Calculated properties

Task: estimate the r2SCAN result for TaNb2Mo3 in #123.
Answer: average DOS within approximately ±0.4 eV of the Fermi level 0.714 states/eV per atom

Task: estimate the PET-MAD-S 1.6 (machine-learned potential) result for TiMo3Ga2C2 in P3m1.
Answer: B0 160 GPa